DFT results

crystal  space group  functional  remark  calculated density [g cm⁻³]
ZrTiAg4  P4/mmm  DFT-r2SCAN  elastically unstable  8.78